Calculated properties

Compound  Symmetry  Functional  Remark  Result
tetragonal MgIn₂GeN₄  I4̄2m  r2SCAN  -  hole effective mass m_h* harmonically averaged over directions 0.338 m₀; VRH shear modulus G 69.93 GPa; E_VRH 181.5 GPa; C11 211.0 GPa; C12 113.9 GPa
Cd5MgS4Se2  Pmm2  LDA  -  hole effective mass m_h* harmonically averaged over directions 0.279 m₀
monoclinic Ag₅AlF₈  C2/m  LDA  doubtful  hole effective mass m_h* harmonically averaged over directions 2.548 m₀
SrCaNI  P-3m1  TM  doubtful  hole effective mass m_h* harmonically averaged over directions 3.803 m₀
rhombohedral KCu₂BiCl₆  R3̄  PBEsol  doubtful  hole effective mass m_h* harmonically averaged over directions 2.480 m₀
KIrTe2  P63/mmc  r2SCAN  -  hole effective mass m_h* harmonically averaged over directions 0.714 m₀
monoclinic ZnAl₂Se₃S  Cm  MN15-L  doubtful  hole effective mass m_h* harmonically averaged over directions 0.704 m₀
rhombohedral KNa₂Au₃Sb₂  R3̄m  rMGGAC  -  hole effective mass m_h* harmonically averaged over directions 0.205 m₀
trigonal MgCd₂Zn₃O₆  P3m1  mBJ  -  hole effective mass m_h* harmonically averaged over directions 1.345 m₀
trigonal LiLuSTe  P3m1  r2SCAN  -  hole effective mass m_h* harmonically averaged over directions 0.365 m₀
monoclinic Mo₃S₃Se₂Te  Cm  r2SCAN+D3(BJ)  -  hole effective mass m_h* harmonically averaged over directions 0.923 m₀
trigonal Cs₃YNb₂O₈  P3̄m1  PBEsol  doubtful  hole effective mass m_h* harmonically averaged over directions 3.259 m₀
Cu2ZrCl6  R-3  r2SCAN+D3(BJ)  doubtful  hole effective mass m_h* harmonically averaged over directions 2.005 m₀
tetragonal K₂CaCdSb₂  P4̄m2  r2SCAN  doubtful  hole effective mass m_h* harmonically averaged over directions 0.398 m₀
orthorhombic MgTiN₂  Pmmn  PBEsol+SOC  -  hole effective mass m_h* harmonically averaged over directions 0.468 m₀
tetragonal BeZnGe₂As₄  I4̄  PBEsol  -  hole effective mass m_h* harmonically averaged over directions 0.124 m₀; VRH shear modulus G 46.15 GPa; E_VRH 114.0 GPa; C11 114.3 GPa; C12 50.63 GPa
monoclinic MgCdZnTe₃  Cm  r2SCAN+D3(BJ)  -  hole effective mass m_h* harmonically averaged over directions 0.334 m₀
rhombohedral SrLi₆F₈  R3̄  r2SCAN  doubtful  hole effective mass m_h* harmonically averaged over directions 4.454 m₀
cubic NbOsBi  F4̄3m  PBEsol  doubtful: the gap is so narrow that the bands may be inverted  hole effective mass m_h* harmonically averaged over directions 0.516 m₀
monoclinic Rb₂ZrF₄Cl₂  C2/m  r2SCAN  doubtful: two programs disagree under PBEsol  hole effective mass m_h* harmonically averaged over directions 6.006 m₀
trigonal Mg₃Zn₅S₅Te₃  P3m1  PBEsol  -  hole effective mass m_h* harmonically averaged over directions 0.336 m₀; VRH shear modulus G 20.54 GPa; E_VRH 54.94 GPa; C11 86.82 GPa; C12 41.79 GPa
orthorhombic Zn₂AlNO₂  Cmc2₁  PBEsol+D3(BJ)  -  hole effective mass m_h* harmonically averaged over directions 0.974 m₀
Si2SSe3  Cm  LDA  -  hole effective mass m_h* harmonically averaged over directions 1.210 m₀
orthorhombic CaInCl₃  Cmcm  LDA  -  hole effective mass m_h* harmonically averaged over directions 1.442 m₀; VRH shear modulus G 11.73 GPa; E_VRH 31.14 GPa; isotropic Poisson ratio (VRH) 0.327; aggregate compressional wave velocity V_P 3.691 km s⁻¹
monoclinic Ag₂Ga₂SeSTe₂  C2  WC  -  hole effective mass m_h* harmonically averaged over directions 0.182 m₀
monoclinic KNaLi₂Be₄Sb₃P  Cm  r2SCAN  doubtful  hole effective mass m_h* harmonically averaged over directions 0.303 m₀
tetragonal Sr₂SeH₂  I4/mmm  r2SCAN-L  -  hole effective mass m_h* harmonically averaged over directions 0.981 m₀
CdSnSiO5  C2/c  optB88-vdW  doubtful  hole effective mass m_h* harmonically averaged over directions 2.761 m₀
BaPtS6  P-1  vdW-DF-cx  doubtful  hole effective mass m_h* harmonically averaged over directions 1.177 m₀
tetragonal NaCd₂GaSe₄  I4̄  PBEsol  -  hole effective mass m_h* harmonically averaged over directions 0.334 m₀; VRH shear modulus G 11.92 GPa; E_VRH 32.79 GPa; C11 52.48 GPa; C12 38.53 GPa
orthorhombic InGa₂Al₃Sb₆  Pmm2  SCAN  -  hole effective mass m_h* harmonically averaged over directions 0.097 m₀
CaTiSnO5  C2/c  PBEsol  -  hole effective mass m_h* harmonically averaged over directions 1.825 m₀; frequency of the highest optical mode at Γ in the computed cell 809.9 1/cm